Relaxed structures from a DFT study of these cases:
- Al on Ga's site with added H near the interface of amorphous SiO2 on β-Ga2O3(-201)
- Al on Ga's site near the interface of amorphous SiO2 on β-Ga2O3(-201)

They can include metastable forms and reference structures, such as a clean host or a free molecule. Learned potentials proposed many of the starting structures, and made any amorphous part.

A periodic cell (Ga60O156Si33), relaxed in r2SCAN:
249
Lattice="10.5862 0 0 0.3246 10.5813 0 0 0 27.0751" pbc="T T T"
Ga 4.11 6.832 0.307
Ga 8.007 0.579 0.378
Ga 10.272 2.879 0.642
Ga 1.772 4.751 0.684
O 9.793 1.096 0.842
O 3.527 5.153 0.828
O 5.836 7.159 0.904
O 8.06 9.378 0.888
O 1.437 3.015 1.11
O 8.982 6.532 1.059
O 2.075 0.316 1.223
Ga 6.389 8.824 1.325
O 10.78 8.871 1.266
O 6.946 1.625 1.407
O 3.041 7.988 1.382
O 4.125 2.363 1.468
O 6.306 4.461 1.456
O 5.143 10.092 1.519
O 9.078 3.85 1.573
O 0.844 5.964 1.683
Ga 4.568 4.072 2.209
Ga 0.164 0.061 2.281
Ga 5.322 1.194 2.336
Ga 7.45 3.22 2.304
Ga 6.596 6.088 2.331
Ga 9.049 8.434 2.262
Ga 2.483 2.078 2.399
Ga 1.489 7.528 2.435
Ga 3.536 9.588 2.419
Ga 9.704 5.445 2.541
O 7.218 7.974 2.973
O 0.797 1.511 3.309
O 1.721 9.295 3.33
O 9.533 10.031 3.253
O 3.495 0.723 3.447
O 2.992 3.662 3.391
O 5.092 5.656 3.388
O 10.062 7.265 3.413
O 5.789 2.853 3.451
O 7.964 5.29 3.455
O 6.373 0.072 3.626
O 8.536 2.254 3.645
O 0.145 4.362 3.731
O 4.551 8.512 3.67
O 2.338 6.513 3.784
Ga 8.041 0.579 4.16
Ga 10.23 2.665 4.192
Ga 1.859 4.797 4.233
Ga 4.061 6.848 4.272
Ga 6.209 9.017 4.254
Ga 1.557 9.393 5.226
Ga 3.403 0.913 5.288
Ga 5.59 3.054 5.258
Ga 7.776 5.186 5.299
Ga 9.954 7.293 5.28
O 1.048 7.739 5.849
O 3.232 9.811 5.846
O 5.09 1.374 5.851
O 7.276 3.518 5.874
O 9.462 5.63 5.892
O 0.047 0.016 5.971
O 7.881 0.672 6.034
O 2.241 2.126 6.034
O 6.583 6.378 6.027
O 8.73 8.473 5.973
O 10.064 2.8 6.058
O 4.446 4.237 6.075
O 1.693 4.904 6.092
O 3.87 7.008 6.114
O 6.021 9.119 6.077
Ga 9.406 10.014 7.009
Ga 6.102 0.321 7.075
Ga 0.676 1.544 7.05
Ga 8.296 2.438 7.091
Ga 2.885 3.65 7.091
Ga 10.487 4.525 7.1
Ga 5.056 5.76 7.118
Ga 2.097 6.638 7.093
Ga 7.218 7.866 7.084
Ga 4.249 8.763 7.12
O 7.622 9.613 8.033
O 9.487 1.194 8.063
O 1.084 3.275 8.083
O 3.301 5.397 8.132
O 0.547 6.043 8.118
O 5.463 7.515 8.127
O 2.697 8.177 8.11
O 4.891 10.312 8.121
O 1.699 0.45 8.25
O 6.762 1.815 8.151
O 8.923 3.953 8.189
O 10.423 8.898 8.202
O 3.928 2.571 8.3
O 8.242 6.798 8.342
O 6.101 4.715 8.356
Ga 9.96 7.235 8.829
Ga 1.508 9.37 8.829
Ga 3.366 0.914 8.881
Ga 5.598 3.034 8.914
Ga 7.76 5.14 9.013
Ga 9.299 1.353 9.94
Ga 0.927 3.381 9.949
Ga 7.518 9.694 9.855
Ga 3.128 5.473 10.003
Ga 5.259 7.62 9.985
O 9.217 10.195 10.293
O 0.416 1.717 10.492
O 2.614 3.785 10.46
O 6.976 8.035 10.519
O 4.811 5.946 10.607
O 3.153 1.034 10.697
O 2.004 6.736 10.738
O 9.84 7.288 10.685
O 4.175 8.869 10.719
O 1.326 9.416 10.664
O 5.597 3.156 10.753
O 10.38 4.541 10.846
O 7.598 5.278 10.925
O 8.213 2.416 11.014
O 6.244 0.106 11.069
Ga 8.138 7.07 11.644
Ga 10.256 9.197 11.573
Ga 0.519 6.11 11.748
Ga 1.402 0.666 11.845
Ga 3.468 2.578 11.848
Ga 2.632 8.323 11.769
Ga 6.483 1.911 11.947
Ga 8.842 4.003 11.879
Ga 5.628 4.754 11.919
Ga 4.56 10.357 11.996
O 8.704 8.78 12.454
O 10.344 0.167 12.63
O 4.787 1.453 12.671
O 4.005 4.067 12.662
Ga 7.277 9.815 12.739
O 2.847 10.001 12.68
O 0.638 7.874 12.818
O 1.873 2.216 12.854
O 9.286 5.718 12.882
O 1.541 5.159 13.019
O 6.92 3.626 13.127
O 3.456 7.372 13.125
O 5.635 9.285 13.219
O 7.486 0.885 13.315
O 9.727 3.014 13.308
O 7.298 7.134 13.432
Ga 9.238 1.268 13.499
Ga 3.375 5.575 13.487
O 5.35 5.758 13.468
Ga 0.902 3.546 13.657
Ga 5.293 7.559 13.757
Si 8.476 6.345 14.2
Si 0.412 7.928 14.441
Si 6.893 3.882 14.778
O 9.515 7.378 14.909
O 0.763 9.427 14.935
O 7.863 5.158 15.114
O 1.417 6.915 15.153
O 0.748 4.155 15.39
O 9.316 0.621 15.494
O 7.604 2.572 15.467
O 4.932 7.369 15.513
O 5.47 3.957 15.56
O 3.129 5.254 15.597
Si 1.469 5.491 15.895
Si 0.508 10.514 16.081
O 1.2 1.174 16.305
Si 8.09 1.365 16.386
Si 4.135 4.208 16.408
O 3.181 2.912 16.456
Si 4.896 8.174 16.84
O 6.907 0.417 16.927
O 3.958 9.524 16.86
O 6.438 8.578 17.214
Si 2.109 2.09 17.328
O 0.949 5.803 17.384
O 0.402 9.674 17.437
O 8.943 1.804 17.674
O 4.429 4.724 17.92
O 4.263 7.316 18.086
Si 6.78 9.894 18.064
O 8.03 4.166 18.191
O 3.051 1.186 18.261
Si 3.826 10.236 18.317
O 1.233 2.985 18.356
Si 10.768 6.276 18.723
O 9.143 6.437 18.672
Si 4.854 6.02 18.828
O 6.463 6.193 18.813
Si 8.435 2.76 18.865
Si 0.979 9.268 18.907
O 5.38 10.243 18.869
Si 7.881 5.509 19.091
O 2.559 9.549 19.097
O 8.017 9.617 19.075
O 0.764 7.698 19.176
O 7.09 2.155 19.55
Si 0.589 3.503 19.76
O 0.521 5.118 19.793
O 9.678 2.889 19.88
O 10.579 10.126 19.875
O 4.294 5.954 20.345
Si 9.034 9.841 20.319
O 7.887 5.032 20.638
Si 6.969 1.571 21.071
O 1.377 3.091 21.086
O 8.153 0.494 21.181
O 5.527 0.887 21.319
O 9.122 8.571 21.323
O 3.343 10.296 21.721
Si 4.389 5.627 21.944
Si 7.298 4.398 22.012
O 3.552 2.323 22.131
O 7.331 2.781 22.067
Si 4.152 0.843 22.17
O 5.734 4.76 22.168
Si 2.347 3.36 22.345
O 3.035 4.821 22.351
O 0.913 8.793 22.537
Si 9.854 8.662 22.776
Si 2.185 9.794 22.812
O 4.517 6.913 22.924
O 8.275 4.947 23.165
O 1.199 0.604 23.276
O 9.315 10.013 23.506
O 9.348 7.355 23.588
O 4.532 0.567 23.717
O 1.506 3.103 23.734
O 3.077 9.215 24.024
Si 8.281 6.239 24.134
O 6.746 6.673 24.247
Si 0.948 1.724 24.392
Si 5.235 7.215 24.379
O 5.55 8.799 24.63
Si 4.415 9.919 24.651
O 9.956 1.609 24.753
Si 9.024 0.249 24.898
O 8.717 5.802 25.61
O 4.298 6.708 25.579
O 7.699 0.727 25.657
O 1.698 1.408 25.807
O 9.944 9.697 25.916
O 4.101 10.46 26.143
O 0.243 7.216 26.303
O 1.82 9.356 26.326
Si 2.272 0.151 26.671
O 10.716 4.62 26.703
Si 0.387 8.765 26.691
Si 9.797 6.029 26.767

A periodic cell (AlGa59HO156Si33, charge +1), relaxed in r2SCAN:
250
Lattice="10.5862 0 0 0.3246 10.5813 0 0 0 27.0751" pbc="T T T"
Ga 4.113 6.833 0.3
Ga 8.012 0.588 0.372
Ga 10.282 2.882 0.631
Ga 1.777 4.756 0.681
O 9.8 1.1 0.843
O 3.53 5.161 0.846
O 5.838 7.166 0.902
O 8.068 9.389 0.897
O 1.44 3.026 1.131
O 8.988 6.531 1.056
O 2.081 0.326 1.229
Ga 6.394 8.833 1.304
O 10.78 8.876 1.268
O 6.964 1.633 1.419
O 3.05 7.993 1.388
O 4.132 2.376 1.48
O 6.315 4.47 1.462
O 5.154 10.104 1.525
O 9.096 3.846 1.584
O 0.856 5.961 1.697
Ga 4.575 4.086 2.212
Ga 0.17 0.073 2.277
Ga 5.335 1.207 2.334
Ga 7.463 3.231 2.305
Ga 6.604 6.1 2.326
Ga 9.054 8.446 2.266
Ga 2.491 2.09 2.409
Ga 1.492 7.539 2.424
Ga 3.539 9.603 2.409
Ga 9.717 5.447 2.532
O 7.219 7.988 2.974
O 0.808 1.512 3.329
O 1.723 9.304 3.331
O 9.545 10.041 3.266
O 3.002 3.668 3.415
O 7.977 5.302 3.45
O 5.098 5.67 3.39
O 10.063 7.273 3.417
O 3.505 0.737 3.46
O 5.803 2.867 3.458
O 6.377 0.1 3.645
O 8.543 2.275 3.676
O 4.544 8.538 3.683
O 0.143 4.378 3.758
O 2.324 6.534 3.803
Ga 8.053 0.592 4.162
Ga 10.246 2.673 4.201
Ga 1.862 4.81 4.236
Ga 4.056 6.866 4.248
Ga 6.211 9.036 4.239
Ga 1.556 9.406 5.215
Ga 3.427 0.93 5.296
Ga 5.614 3.06 5.259
Ga 7.801 5.199 5.284
Ga 9.966 7.296 5.277
O 5.104 1.397 5.892
O 7.293 3.542 5.891
O 9.478 5.638 5.918
O 1.044 7.763 5.88
O 3.223 9.836 5.854
O 0.072 0.02 6.016
O 6.605 6.394 6.008
O 8.756 8.491 5.986
O 7.908 0.692 6.051
O 2.27 2.129 6.086
O 10.107 2.8 6.085
O 4.458 4.231 6.087
O 1.701 4.906 6.112
O 3.866 7.015 6.101
O 6.038 9.151 6.07
Ga 9.414 10.019 7.023
Ga 6.12 0.331 7.106
Ga 0.715 1.541 7.078
Ga 8.326 2.438 7.067
Ga 2.908 3.655 7.111
Ga 10.526 4.529 7.114
Ga 5.076 5.77 7.067
Ga 2.107 6.652 7.087
Ga 7.233 7.902 7.06
Ga 4.248 8.79 7.084
O 9.517 1.198 8.087
O 3.311 5.405 8.13
O 5.478 7.534 8.052
O 2.718 8.183 8.126
O 7.636 9.641 8.075
O 4.879 10.324 8.124
O 6.805 1.842 8.17
O 1.118 3.302 8.164
O 8.967 3.926 8.206
O 0.568 6.059 8.157
O 1.71 0.477 8.334
O 6.102 4.727 8.337
O 8.259 6.805 8.293
O 10.418 8.941 8.27
O 3.926 2.601 8.381
Ga 9.954 7.259 8.814
Ga 5.62 3.041 8.906
Ga 7.786 5.14 8.909
Ga 1.531 9.373 8.852
Ga 3.395 0.925 8.955
Ga 9.353 1.341 9.919
Ga 5.299 7.687 9.861
Ga 7.458 9.762 9.93
Ga 0.961 3.424 10.028
Ga 3.177 5.513 9.975
O 7.027 8.028 10.433
O 9.156 10.25 10.424
O 4.865 5.991 10.519
O 0.41 1.778 10.597
O 2.642 3.878 10.619
O 9.795 7.267 10.688
O 4.234 8.876 10.712
O 1.327 9.406 10.697
O 5.987 0.288 10.807
O 3.154 1.124 10.78
O 5.672 3.188 10.772
O 7.66 5.27 10.812
O 2.08 6.768 10.776
O 10.368 4.583 10.948
O 8.319 2.301 11.263
Al 8.084 7.054 11.544
Ga 10.228 9.179 11.616
Ga 0.547 6.18 11.669
Ga 2.717 8.361 11.749
Ga 5.804 4.79 11.786
Ga 1.489 0.688 11.889
Ga 6.444 1.771 11.899
Ga 4.663 10.448 11.936
Ga 3.535 2.783 12.006
Ga 8.779 4.151 11.986
H 5.52 6.892 11.957
O 8.62 8.608 12.426
O 10.385 0.165 12.649
O 6.23 6.603 12.56
O 4.788 1.591 12.747
O 2.947 9.994 12.687
O 4.225 4.412 12.801
O 0.682 7.859 12.821
Ga 9.141 1.423 12.932
O 1.931 2.298 12.93
O 8.818 6.019 12.929
O 1.445 5.162 13.012
O 3.691 7.296 13.061
O 6.97 3.789 13.157
O 5.68 9.422 13.235
O 7.49 0.746 13.302
O 9.686 3.126 13.349
Ga 7.479 9.521 13.491
Ga 3.127 5.668 13.596
Ga 0.856 3.541 13.74
Ga 5.332 7.773 13.938
Si 8.385 6.609 14.442
Si 0.544 7.916 14.461
O 7.315 7.856 14.523
Si 6.965 3.904 14.832
O 0.855 9.415 14.931
O 9.74 7.283 15.028
O 1.63 6.887 15.062
O 7.772 5.291 15.184
O 0.711 4.213 15.437
O 7.63 2.568 15.474
O 5.471 4.007 15.481
O 4.773 7.229 15.54
O 9.235 0.422 15.588
O 3.118 5.168 15.604
Si 1.477 5.518 15.944
Si 0.468 10.479 16.086
O 1.12 1.189 16.276
Si 8.083 1.297 16.374
O 3.204 2.823 16.412
Si 4.153 4.122 16.397
O 6.835 0.388 16.882
Si 4.807 8.075 16.881
O 3.865 9.415 16.883
O 6.344 8.529 17.191
Si 2.077 2.054 17.293
O 0.929 5.951 17.371
O 0.496 9.597 17.426
O 8.893 1.766 17.678
O 4.441 4.626 17.909
Si 6.726 9.858 18.025
O 4.196 7.199 18.107
O 2.976 1.118 18.227
O 8.05 4.161 18.175
O 1.253 3.01 18.312
Si 3.774 10.18 18.327
O 9.109 6.447 18.682
Si 4.838 5.921 18.844
O 6.438 6.148 18.792
Si 10.732 6.303 18.753
O 5.336 10.212 18.84
Si 8.421 2.747 18.858
Si 0.97 9.25 18.939
O 7.973 9.582 19.026
Si 7.866 5.487 19.094
O 2.552 9.5 19.169
O 0.723 7.698 19.273
O 7.062 2.185 19.548
Si 0.59 3.487 19.731
O 0.506 5.1 19.75
O 10.529 10.141 19.831
O 9.686 2.861 19.85
Si 8.99 9.824 20.279
O 4.289 5.853 20.355
O 7.856 5.004 20.635
O 8.098 0.47 21.137
Si 6.936 1.57 21.058
O 1.385 3.091 21.055
O 5.485 0.902 21.289
O 9.101 8.567 21.296
O 3.318 10.297 21.725
Si 7.288 4.372 22.024
Si 4.379 5.586 21.971
O 7.33 2.756 22.072
Si 4.13 0.838 22.171
O 3.524 2.315 22.164
O 5.724 4.723 22.204
Si 2.317 3.352 22.348
O 3.011 4.81 22.379
O 0.891 8.798 22.52
Si 9.831 8.665 22.753
Si 2.166 9.787 22.817
O 4.514 6.894 22.921
O 8.275 4.937 23.159
O 1.183 0.591 23.299
O 9.287 10.013 23.489
O 9.331 7.356 23.567
O 4.542 0.538 23.704
O 1.451 3.101 23.721
O 3.065 9.202 24.023
Si 8.276 6.235 24.123
O 6.74 6.66 24.248
Si 0.918 1.723 24.397
Si 5.228 7.197 24.38
Si 4.404 9.906 24.648
O 5.532 8.779 24.651
O 9.928 1.6 24.759
Si 9 0.238 24.889
O 8.724 5.804 25.6
O 4.289 6.681 25.577
O 7.679 0.712 25.658
O 1.673 1.428 25.818
O 9.928 9.685 25.905
O 4.087 10.472 26.134
O 0.252 7.216 26.309
O 1.81 9.372 26.333
Si 2.263 0.167 26.668
O 10.721 4.622 26.706
Si 0.38 8.77 26.687
Si 9.798 6.031 26.758

A periodic cell (AlGa59HO156Si33, net moment 1 μB), relaxed in r2SCAN:
250
Lattice="10.5862 0 0 0.3246 10.5813 0 0 0 27.0751" pbc="T T T"
Ga 4.114 6.833 0.3
Ga 8.009 0.585 0.374
Ga 10.28 2.877 0.631
Ga 1.78 4.75 0.674
O 9.802 1.091 0.826
O 3.535 5.154 0.82
O 5.843 7.165 0.887
O 8.067 9.384 0.881
O 8.99 6.528 1.045
O 1.445 3.016 1.106
O 2.083 0.32 1.217
Ga 6.394 8.83 1.31
O 10.78 8.871 1.253
O 6.957 1.636 1.404
O 6.315 4.465 1.448
O 3.048 7.991 1.375
O 4.132 2.371 1.467
O 5.151 10.102 1.511
O 9.092 3.848 1.568
O 0.853 5.962 1.674
Ga 4.577 4.08 2.204
Ga 0.17 0.066 2.274
Ga 5.333 1.203 2.332
Ga 7.462 3.229 2.303
Ga 6.605 6.095 2.317
Ga 9.053 8.441 2.258
Ga 2.491 2.088 2.401
Ga 1.492 7.532 2.422
Ga 3.542 9.597 2.41
Ga 9.716 5.445 2.53
O 7.223 7.98 2.96
O 9.542 10.037 3.25
O 0.808 1.513 3.308
O 1.725 9.3 3.319
O 3.506 0.734 3.449
O 5.801 2.863 3.449
O 2.999 3.67 3.394
O 7.976 5.293 3.439
O 5.094 5.668 3.37
O 10.069 7.269 3.405
O 6.38 0.089 3.626
O 8.547 2.266 3.655
O 0.149 4.369 3.737
O 4.554 8.528 3.669
O 2.331 6.523 3.787
Ga 8.053 0.586 4.161
Ga 10.246 2.668 4.199
Ga 1.864 4.803 4.239
Ga 4.061 6.86 4.25
Ga 6.219 9.027 4.243
Ga 1.555 9.403 5.211
Ga 3.425 0.926 5.291
Ga 5.611 3.057 5.255
Ga 7.799 5.198 5.281
Ga 9.964 7.296 5.272
O 3.226 9.829 5.842
O 5.104 1.39 5.88
O 7.293 3.537 5.879
O 9.48 5.633 5.904
O 1.047 7.756 5.869
O 0.069 0.02 5.999
O 7.902 0.69 6.043
O 6.599 6.394 5.996
O 8.751 8.492 5.974
O 2.266 2.129 6.072
O 10.104 2.8 6.076
O 4.452 4.231 6.075
O 1.698 4.904 6.107
O 3.864 7.012 6.097
O 6.034 9.15 6.069
Ga 9.413 10.018 7.019
Ga 6.117 0.329 7.107
Ga 0.713 1.538 7.072
Ga 8.323 2.435 7.064
Ga 2.905 3.65 7.109
Ga 10.522 4.527 7.114
Ga 5.073 5.766 7.065
Ga 2.103 6.65 7.089
Ga 7.231 7.899 7.059
Ga 4.245 8.788 7.086
O 5.475 7.529 8.049
O 9.519 1.189 8.073
O 3.309 5.402 8.127
O 2.716 8.181 8.126
O 7.635 9.637 8.073
O 4.877 10.32 8.125
O 6.803 1.837 8.167
O 1.118 3.296 8.157
O 8.965 3.923 8.2
O 0.565 6.057 8.157
O 1.709 0.473 8.329
O 6.098 4.722 8.336
O 8.256 6.8 8.287
O 10.417 8.937 8.265
O 3.923 2.597 8.377
Ga 9.949 7.256 8.816
Ga 5.619 3.036 8.912
Ga 7.784 5.135 8.914
Ga 1.527 9.372 8.855
Ga 3.393 0.921 8.958
Ga 9.34 1.352 9.907
Ga 5.295 7.684 9.86
Ga 7.456 9.764 9.929
Ga 0.952 3.42 10.025
Ga 3.169 5.508 9.972
O 7.024 8.026 10.433
O 9.153 10.255 10.427
O 4.857 5.989 10.526
O 0.403 1.772 10.605
O 2.634 3.874 10.627
O 9.786 7.269 10.694
O 4.234 8.871 10.722
O 1.322 9.402 10.702
O 5.983 0.28 10.822
O 3.15 1.12 10.785
O 5.659 3.182 10.781
O 7.648 5.272 10.823
O 2.079 6.764 10.788
O 10.361 4.581 10.957
O 8.308 2.302 11.278
Al 8.076 7.056 11.55
Ga 10.217 9.18 11.618
Ga 0.54 6.178 11.668
Ga 2.712 8.362 11.749
Ga 5.802 4.788 11.787
Ga 1.482 0.685 11.894
Ga 6.435 1.766 11.91
Ga 4.657 10.445 11.943
Ga 3.532 2.776 12.004
Ga 8.775 4.151 11.992
H 5.514 6.892 11.951
O 8.608 8.61 12.435
O 6.218 6.612 12.567
O 10.38 0.158 12.664
O 2.941 9.991 12.695
O 4.781 1.587 12.761
O 4.224 4.405 12.812
O 0.67 7.856 12.832
Ga 9.135 1.423 12.915
O 1.93 2.293 12.943
O 8.801 6.025 12.943
O 1.43 5.165 13.03
O 3.676 7.299 13.077
O 6.959 3.796 13.178
O 7.487 0.751 13.328
O 5.669 9.427 13.258
O 9.676 3.125 13.366
Ga 7.472 9.525 13.503
Ga 3.121 5.66 13.579
Ga 0.847 3.536 13.744
Ga 5.323 7.769 13.937
Si 8.374 6.612 14.452
Si 0.533 7.912 14.467
O 7.303 7.854 14.541
Si 6.962 3.909 14.843
O 0.851 9.41 14.944
O 9.73 7.284 15.044
O 1.619 6.89 15.084
O 7.768 5.293 15.207
O 7.627 2.575 15.501
O 5.469 4.005 15.505
O 0.711 4.204 15.453
O 9.225 0.408 15.619
O 3.112 5.169 15.627
O 4.769 7.234 15.55
Si 1.473 5.515 15.949
Si 0.462 10.47 16.095
O 1.112 1.182 16.293
Si 8.076 1.297 16.384
O 3.204 2.816 16.433
Si 4.145 4.123 16.407
O 6.822 0.399 16.901
Si 4.801 8.078 16.886
O 3.86 9.421 16.896
O 6.335 8.533 17.208
Si 2.068 2.053 17.302
O 0.925 5.944 17.383
O 0.501 9.587 17.437
O 8.885 1.761 17.695
O 4.436 4.623 17.923
Si 6.717 9.864 18.034
O 4.192 7.204 18.117
O 8.048 4.163 18.184
O 2.956 1.115 18.25
O 1.242 3.011 18.32
Si 3.767 10.181 18.341
O 9.104 6.452 18.69
Si 4.834 5.922 18.846
O 6.434 6.151 18.799
Si 10.727 6.302 18.757
Si 8.414 2.748 18.865
Si 0.971 9.243 18.947
O 5.328 10.22 18.855
O 7.966 9.588 19.035
Si 7.862 5.491 19.098
O 2.552 9.489 19.185
O 0.719 7.693 19.287
O 7.053 2.195 19.559
Si 0.58 3.488 19.736
O 0.491 5.101 19.762
O 10.53 10.14 19.836
O 9.676 2.863 19.863
Si 8.99 9.828 20.28
O 4.287 5.849 20.359
O 7.85 5.008 20.641
O 8.106 0.478 21.137
Si 6.938 1.572 21.065
O 1.378 3.095 21.059
O 5.493 0.895 21.301
O 9.097 8.569 21.295
O 3.324 10.296 21.717
Si 7.288 4.372 22.03
Si 4.379 5.585 21.972
O 3.527 2.319 22.137
O 7.332 2.756 22.081
Si 4.128 0.84 22.168
O 5.722 4.718 22.21
Si 2.319 3.351 22.345
O 3.011 4.81 22.383
O 0.892 8.798 22.51
Si 9.832 8.666 22.75
Si 2.167 9.788 22.806
O 4.518 6.896 22.912
O 8.278 4.936 23.161
O 1.184 0.595 23.276
O 9.287 10.014 23.481
O 9.339 7.352 23.558
O 4.522 0.558 23.708
O 1.461 3.096 23.719
O 3.065 9.202 24.011
Si 8.283 6.237 24.124
O 6.747 6.668 24.231
Si 0.925 1.715 24.391
Si 5.235 7.206 24.37
O 5.542 8.792 24.609
Si 4.403 9.907 24.64
O 9.935 1.594 24.748
Si 9.004 0.234 24.886
O 8.725 5.806 25.597
O 4.299 6.701 25.568
O 7.684 0.709 25.651
O 1.692 1.411 25.799
O 9.935 9.673 25.885
O 4.093 10.454 26.13
O 0.254 7.211 26.291
O 1.812 9.364 26.316
Si 2.268 0.154 26.665
O 10.723 4.617 26.689
Si 0.383 8.762 26.68
Si 9.806 6.026 26.756
